First-principles data

## gaseous SbCl2(NEtMe), name: dichloro(ethylmethylamido)antimony
G0W0@ωB97X-D3(BJ)//ωB97X-D3(BJ) results
remark: not checked against measurements
binding energy of occupied level 20 (counted from the highest, with levels of like energy grouped): 28.0 eV

## gaseous TeH(NiPr2), name: (diisopropylamido)hydridotellurium
G0W0@ωB97X-D3(BJ)//ωB97X-D3(BJ) results
remark: not checked against measurements
binding energy of occupied level 20 (counted from the highest, with levels of like energy grouped): 23.3 eV
binding energy of occupied level 21 (counted from the highest, with levels of like energy grouped): 25.0 eV
binding energy of occupied level 22 (counted from the highest, with levels of like energy grouped): 27.6 eV

## gaseous ZnCl(hmds), name: (bis(trimethylsilyl)amido)chlorozinc
G0W0@ωB97X-D3(BJ)//ωB97X-D3(BJ) results
remark: not checked against measurements
binding energy of occupied level 20 (counted from the highest, with levels of like energy grouped): 23.0 eV
binding energy of occupied level 21 (counted from the highest, with levels of like energy grouped): 24.3 eV
binding energy of occupied level 22 (counted from the highest, with levels of like energy grouped): 25.0 eV